Computed values

Task: estimate the TM result for the (11-20) facet of InSnBi in #156 (d_slab = 5.1 Å).
Answer: density of states within about 0.2 eV of the Fermi level 0.243 states/eV per atom

Task: estimate the HISS result for a 2D sheet of HfNAt.
Answer: computed widest gap near the Fermi level 2.466 eV and computed gap between filled and empty levels 2.466 eV

Q: What does WC give for Fe substituting for Mn in RbK2Mn2F7 in I4/mmm (1 in 4) (remark: not the ground state; doubtful: it includes the strain energy of another functional's geometry)?
A: The substitution energy is 1.37 eV.

Q: What does DFT-PBEsol give for a neutral missing P atom (next to 3 Pt) in La2PtPdP2 in #187 (24-atom supercell, referenced to the pure elements)?
A: The formation energy is 3.37 eV.